r2SCAN predicts that Sc3Zr in Pmm2 has an electron-phonon coupling parameter of 0.601 and a mean free path of electrons at 300 K of 1.629 nm.
r²SCAN+SOC gives TaZr2Mo5 in I4/mmm an E_f of -0.02 eV atom⁻¹.
HSE12s predicts that Mg2Zn2S3Se in P3m1 has an average volume per atom of 22.1 Å3/atom.
PBEsol predicts that Ba2LuWO6 in C2/m has a bulk elastic modulus of 160 GPa.